[HSE06] trigonal Mo3N4Nb (P3m1), substitutional carbon on the nitrogen site (site 4 of 8), 4.17% C substitution: density of states N(E) averaged over approximately EF ± 0.4 eV = 0.276 states/eV per atom
[HSE06] IrRh6Co7 (P3m1) (remark: doubtful: the cell isn't fully relaxed): density of states N(E) averaged over approximately EF ± 0.4 eV = 0.544 states/eV per atom, spin polarisation near the Fermi level = -22.33 %, largest atomic spin magnetic moment = 2.392 μ_B
[optPBE-vdW] 1T-niobium disulfide (P-3m1), substitutional selenium on the sulfur site, 5.56% Se substitution: density of states N(E) averaged over approximately EF ± 0.4 eV = 0.501 states/eV per atom
[HSE06] trigonal AuMg3 (P31m), substitutional silver on the gold site, substitution level 1/18: density of states N(E) averaged over approximately EF ± 0.4 eV = 0.247 states/eV per atom